DFT results

compound & symmetry & case & method & d(Zr–N) of the most stretched bond at shear strain γ = 0% [Å] & d(Zr–N) of the most stretched bond at shear strain γ = 1.4% [Å] & d(Zr–N) of the most stretched bond at shear strain γ = 3.5% [Å] & d(Zr–N) of the most stretched bond at shear strain γ = 7% [Å] & d(Zr–N) of the most stretched bond at shear strain γ = 10.5% [Å] \\
\hline
cubic zirconium nitride (ZrN) & Fm$\bar{3}$m, no. 225 & fully relaxed (110)[1$\bar{1}$0] shear deformation & r2SCAN & 2.293 & 2.310 & 2.336 & 2.384 & 2.438 \\